Computed values

monoclinic Ba3Al10GeO20 in C2/m, #12 by r²SCAN → rms displacement of Ge along the a axis at 298 K 0.062 Å, r.m.s. amplitude of vibration of germanium parallel to the b axis at 298 K 0.056 Å, Ge c-axis RMS displacement at 298 K 0.050 Å, rms displacement of O along the a axis at 298 K 0.083 Å, r.m.s. amplitude of vibration of oxygen parallel to the b axis at 298 K 0.078 Å, O c-axis RMS displacement at 298 K 0.080 Å
La2SiO4Te in Pbcm by r²SCAN → rms displacement of O along the a axis at 298 K 0.082 Å, r.m.s. amplitude of vibration of oxygen parallel to the b axis at 298 K 0.088 Å, O c-axis RMS displacement at 298 K 0.083 Å, rms displacement of Te along the a axis at 298 K 0.078 Å, r.m.s. amplitude of vibration of tellurium parallel to the b axis at 298 K 0.100 Å, Te c-axis RMS displacement at 298 K 0.089 Å
tetragonal Ba2Zn2SbAsF2 in P4mm, #99 by r²SCAN → As c-axis RMS displacement at 298 K 0.109 Å, rms displacement of As perpendicular to c at 298 K 0.107 Å, F c-axis RMS displacement at 298 K 0.126 Å, rms displacement of F perpendicular to c at 298 K 0.112 Å
orthorhombic MgZnTe2 in Pna21, #33 by r2SCAN+rVV10 → rms displacement of Te along the a axis at 298 K 0.119 Å, r.m.s. amplitude of vibration of tellurium parallel to the b axis at 298 K 0.118 Å, Te c-axis RMS displacement at 298 K 0.117 Å
tetragonal LiAgMnI4 in I-4, #82 by r2SCAN+U+rVV10 → Li c-axis RMS displacement at 298 K 0.202 Å, rms displacement of Li perpendicular to c at 298 K 0.211 Å, Ag c-axis RMS displacement at 298 K 0.227 Å, rms displacement of Ag perpendicular to c at 298 K 0.227 Å, Mn c-axis RMS displacement at 298 K 0.176 Å, rms displacement of Mn perpendicular to c at 298 K 0.188 Å
tetragonal CaMn4Al8 in I4/mmm, #139 by r²SCAN → Ca c-axis RMS displacement at 298 K 0.089 Å, rms displacement of Ca perpendicular to c at 298 K 0.080 Å, Mn c-axis RMS displacement at 298 K 0.068 Å, rms displacement of Mn perpendicular to c at 298 K 0.072 Å, Al c-axis RMS displacement at 298 K 0.088 Å, rms displacement of Al perpendicular to c at 298 K 0.080 Å
orthorhombic PdCr2O6 in Pnnm, #58 by r2SCAN+U → rms displacement of O along the a axis at 298 K 0.072 Å, r.m.s. amplitude of vibration of oxygen parallel to the b axis at 298 K 0.064 Å, O c-axis RMS displacement at 298 K 0.068 Å
Li2CuW2O8 in P-1 by r²SCAN → rms displacement of Li along the a axis at 298 K 0.112 Å, r.m.s. amplitude of vibration of lithium parallel to the b axis at 298 K 0.110 Å, Li c-axis RMS displacement at 298 K 0.118 Å, rms displacement of Cu along the a axis at 298 K 0.083 Å, r.m.s. amplitude of vibration of copper parallel to the b axis at 298 K 0.069 Å, Cu c-axis RMS displacement at 298 K 0.097 Å
tetragonal PtScTaO6 in P42nm, #102 by r²SCAN → O c-axis RMS displacement at 298 K 0.067 Å, rms displacement of O perpendicular to c at 298 K 0.078 Å
orthorhombic CsNdCdTe3 in Cmcm, #63 by r2SCAN+rVV10 → rms displacement of Cd along the a axis at 298 K 0.130 Å, r.m.s. amplitude of vibration of cadmium parallel to the b axis at 298 K 0.156 Å, Cd c-axis RMS displacement at 298 K 0.122 Å, rms displacement of Te along the a axis at 298 K 0.116 Å, r.m.s. amplitude of vibration of tellurium parallel to the b axis at 298 K 0.130 Å, Te c-axis RMS displacement at 298 K 0.121 Å
orthorhombic BaVN2 in Cmce, #64 by r²SCAN → rms displacement of N along the a axis at 298 K 0.100 Å, r.m.s. amplitude of vibration of nitrogen parallel to the b axis at 298 K 0.107 Å, N c-axis RMS displacement at 298 K 0.091 Å
monoclinic C7H2NBr2Cl in P21/m, #11 by r2SCAN+rVV10 → rms displacement of N along the a axis at 298 K 0.212 Å, r.m.s. amplitude of vibration of nitrogen parallel to the b axis at 298 K 0.183 Å, N c-axis RMS displacement at 298 K 0.206 Å, rms displacement of Br along the a axis at 298 K 0.194 Å, r.m.s. amplitude of vibration of bromine parallel to the b axis at 298 K 0.153 Å, Br c-axis RMS displacement at 298 K 0.184 Å
orthorhombic K2SiP2 in Ibam, #72 by r2SCAN+rVV10 → rms displacement of P along the a axis at 298 K 0.131 Å, r.m.s. amplitude of vibration of phosphorus parallel to the b axis at 298 K 0.123 Å, P c-axis RMS displacement at 298 K 0.104 Å
orthorhombic In2SnO5 in Pnma, #62 by r²SCAN → rms displacement of In along the a axis at 298 K 0.073 Å, r.m.s. amplitude of vibration of indium parallel to the b axis at 298 K 0.074 Å, In c-axis RMS displacement at 298 K 0.077 Å, rms displacement of Sn along the a axis at 298 K 0.062 Å, r.m.s. amplitude of vibration of tin parallel to the b axis at 298 K 0.052 Å, Sn c-axis RMS displacement at 298 K 0.066 Å
monoclinic LaMnOSe2 in C2/m, #12 by r²SCAN → rms displacement of La along the a axis at 298 K 0.084 Å, r.m.s. amplitude of vibration of lanthanum parallel to the b axis at 298 K 0.074 Å, La c-axis RMS displacement at 298 K 0.085 Å, rms displacement of Mn along the a axis at 298 K 0.080 Å, r.m.s. amplitude of vibration of manganese parallel to the b axis at 298 K 0.093 Å, Mn c-axis RMS displacement at 298 K 0.090 Å
monoclinic Ra2MnCl6 in P21/c, #14 by r2SCAN+U+rVV10 → rms displacement of Cl along the a axis at 298 K 0.146 Å, r.m.s. amplitude of vibration of chlorine parallel to the b axis at 298 K 0.146 Å, Cl c-axis RMS displacement at 298 K 0.141 Å
orthorhombic Sr2MgSbAs in Cmc21, #36 by r2SCAN+rVV10 → rms displacement of Sr along the a axis at 298 K 0.101 Å, r.m.s. amplitude of vibration of strontium parallel to the b axis at 298 K 0.113 Å, Sr c-axis RMS displacement at 298 K 0.110 Å, rms displacement of Mg along the a axis at 298 K 0.099 Å, r.m.s. amplitude of vibration of magnesium parallel to the b axis at 298 K 0.107 Å, Mg c-axis RMS displacement at 298 K 0.112 Å
orthorhombic Ca3VN3 in Cmcm, #63 by r²SCAN → rms displacement of N along the a axis at 298 K 0.082 Å, r.m.s. amplitude of vibration of nitrogen parallel to the b axis at 298 K 0.085 Å, N c-axis RMS displacement at 298 K 0.091 Å
ZnV3O8 in Iba2 by r2SCAN+U → rms displacement of Zn along the a axis at 298 K 0.084 Å, r.m.s. amplitude of vibration of zinc parallel to the b axis at 298 K 0.092 Å, Zn c-axis RMS displacement at 298 K 0.083 Å, rms displacement of V along the a axis at 298 K 0.069 Å, r.m.s. amplitude of vibration of vanadium parallel to the b axis at 298 K 0.066 Å, V c-axis RMS displacement at 298 K 0.070 Å
TiFeP in Pnma by r²SCAN → rms displacement of P along the a axis at 298 K 0.062 Å, r.m.s. amplitude of vibration of phosphorus parallel to the b axis at 298 K 0.060 Å, P c-axis RMS displacement at 298 K 0.066 Å
tetragonal LaCr4Al8 in I4/mmm, #139 by r²SCAN → La c-axis RMS displacement at 298 K 0.072 Å, rms displacement of La perpendicular to c at 298 K 0.068 Å, Cr c-axis RMS displacement at 298 K 0.069 Å, rms displacement of Cr perpendicular to c at 298 K 0.069 Å, Al c-axis RMS displacement at 298 K 0.085 Å, rms displacement of Al perpendicular to c at 298 K 0.078 Å
monoclinic GeSiS3 in P21/c, #14 by r2SCAN+rVV10 → rms displacement of S along the a axis at 298 K 0.119 Å, r.m.s. amplitude of vibration of sulfur parallel to the b axis at 298 K 0.141 Å, S c-axis RMS displacement at 298 K 0.110 Å
monoclinic La2CrO6 in C2/c, #15 by r²SCAN → rms displacement of La along the a axis at 298 K 0.080 Å, r.m.s. amplitude of vibration of lanthanum parallel to the b axis at 298 K 0.075 Å, La c-axis RMS displacement at 298 K 0.074 Å, rms displacement of Cr along the a axis at 298 K 0.078 Å, r.m.s. amplitude of vibration of chromium parallel to the b axis at 298 K 0.076 Å, Cr c-axis RMS displacement at 298 K 0.079 Å
Sr3N2 in R-3 by r²SCAN → Sr c-axis RMS displacement at 298 K 0.102 Å, rms displacement of Sr perpendicular to c at 298 K 0.093 Å, N c-axis RMS displacement at 298 K 0.116 Å, rms displacement of N perpendicular to c at 298 K 0.104 Å
orthorhombic ZnGaSnSb3 in Imm2, #44 by r2SCAN+rVV10 → rms displacement of Zn along the a axis at 298 K 0.129 Å, r.m.s. amplitude of vibration of zinc parallel to the b axis at 298 K 0.119 Å, Zn c-axis RMS displacement at 298 K 0.127 Å, rms displacement of Ga along the a axis at 298 K 0.109 Å, r.m.s. amplitude of vibration of gallium parallel to the b axis at 298 K 0.119 Å, Ga c-axis RMS displacement at 298 K 0.117 Å
rhombohedral SrBiO3 in R3, #146 by r²SCAN → Sr c-axis RMS displacement at 298 K 0.096 Å, rms displacement of Sr perpendicular to c at 298 K 0.093 Å, Bi c-axis RMS displacement at 298 K 0.086 Å, rms displacement of Bi perpendicular to c at 298 K 0.075 Å, O c-axis RMS displacement at 298 K 0.113 Å, rms displacement of O perpendicular to c at 298 K 0.107 Å
monoclinic MgHgO2 in C2/c, #15 by r²SCAN → rms displacement of Mg along the a axis at 298 K 0.079 Å, r.m.s. amplitude of vibration of magnesium parallel to the b axis at 298 K 0.080 Å, Mg c-axis RMS displacement at 298 K 0.084 Å, rms displacement of Hg along the a axis at 298 K 0.074 Å, r.m.s. amplitude of vibration of mercury parallel to the b axis at 298 K 0.094 Å, Hg c-axis RMS displacement at 298 K 0.077 Å
orthorhombic VCr2C in Cmcm, #63 by r²SCAN → rms displacement of C along the a axis at 298 K 0.058 Å, r.m.s. amplitude of vibration of carbon parallel to the b axis at 298 K 0.078 Å, C c-axis RMS displacement at 298 K 0.063 Å
trigonal MnPd2O6 in P-31m, #162 by r2SCAN+rVV10 → Mn c-axis RMS displacement at 298 K 0.091 Å, rms displacement of Mn perpendicular to c at 298 K 0.054 Å, Pd c-axis RMS displacement at 298 K 0.087 Å, rms displacement of Pd perpendicular to c at 298 K 0.050 Å, O c-axis RMS displacement at 298 K 0.092 Å, rms displacement of O perpendicular to c at 298 K 0.069 Å
orthorhombic Sr3CaO4 in Cmmm, #65 by r²SCAN → rms displacement of Sr along the a axis at 298 K 0.074 Å, r.m.s. amplitude of vibration of strontium parallel to the b axis at 298 K 0.074 Å, Sr c-axis RMS displacement at 298 K 0.073 Å, rms displacement of Ca along the a axis at 298 K 0.081 Å, r.m.s. amplitude of vibration of calcium parallel to the b axis at 298 K 0.081 Å, Ca c-axis RMS displacement at 298 K 0.086 Å
2H-MoS2 in P63/mmc, #194 by r2SCAN+rVV10 → Mo c-axis RMS displacement at 298 K 0.082 Å, rms displacement of Mo perpendicular to c at 298 K 0.058 Å, S c-axis RMS displacement at 298 K 0.086 Å, rms displacement of S perpendicular to c at 298 K 0.073 Å
gamma0-Li2MgSiO4 by r²SCAN → rms displacement of Li along the a axis at 298 K 0.112 Å, r.m.s. amplitude of vibration of lithium parallel to the b axis at 298 K 0.102 Å, Li c-axis RMS displacement at 298 K 0.107 Å, rms displacement of Mg along the a axis at 298 K 0.087 Å, r.m.s. amplitude of vibration of magnesium parallel to the b axis at 298 K 0.074 Å, Mg c-axis RMS displacement at 298 K 0.085 Å